interstitial hydrogen near the interface between Si2N2O and Si(001) (bonded to 2 Si (charge +1) or 1 Si (charge -1), 1.3 Å into Si from interface 2) was studied in HISS (remark: one site in one model; shallow levels aren't counted), where its preferred charge state for a Fermi level at the Si valence-band edge equals 1 e and its thermodynamically stable charge state for EF at the Si CBM equals -1 e.

interstitial hydrogen near the interface between SiO2 and Si(001) (host a-SiO2, depth from interface 1: 2.7 Å, bonded neighbors: 1 O at q = +1, 1 Si at q = -1) was studied in HISS (remark: one site in one model; shallow levels aren't counted; its depth differs with its charge), where its preferred charge state for a Fermi level at the Si valence-band edge equals 1 e and its thermodynamically stable charge state for EF at the Si CBM equals -1 e.

a V_O–H complex near the Si(001)/Si4O5N2 interface (1.5 Å from interface 1 on the amorphous Si4O5N2 side) was studied in HISS (remark: one site in one model; shallow levels aren't counted; the passivant doesn't stay bonded at the defect), where its preferred charge state for a Fermi level at the Si valence-band edge equals 1 e and its thermodynamically stable charge state for EF at the Si CBM equals -1 e.

Within DFT-r2SCAN, H_i near the interfaces of ZrO2 with a SiO2 interlayer on Si(001) (in amorphous ZrO2, 1.6 Å away from interface 3, the second interface between SiO2 and ZrO2, in charge state +1 bonded to 1 O, in charge state -1 to 2 Zr) (remark: one site in one model; shallow levels aren't counted; its depth differs with its charge) is found to have a preferred charge state for a Fermi level at the Si valence-band edge of 1 e and a thermodynamically stable charge state for EF at the Si CBM of -1 e.